| compound | symmetry | functional | remark | result |
|---|---|---|---|---|
| β-N4Sn3 | - | GGA-PBE | doubtful: it includes the strain energy of another functional's geometry | ΔHf 0.33 eV atom⁻¹ |
| Pb6S5Se | C2/m, #12 | GGA-PBE | - | Voigt–Reuss–Hill shear modulus 29.55 GPa; VRH Young's modulus 74.53 GPa; Voigt-Reuss-Hill Poisson ratio ν_VRH 0.261; aggregate compressional wave velocity VP 3.499 km/s; S-wave velocity of the polycrystalline material 1.990 km/s; Debye temperature ΘD from the average sound velocity 218.2 K |